pristine tungsten (110) substrate, surface W atom (bonded to 10 W, and to C and Ru of the adsorbate; 0.1 Å above the adsorbate-free surface's top heavy atom) beside intact adsorbed RuCp2, coverage 0.88 per nm²
functional: RPBE ΔSCF on r2SCAN+rVV10 geometries
remark: its lab check passed, but had no case like this; partly dissociated, with a bond stretched by over 18%
core-level W 4f7/2 binding energy (from the Fermi level, calibrated to one measured line): 31.32 eV
core-level W 4f7/2 binding-energy shift (relative to the substrate's own line): -0.07 eV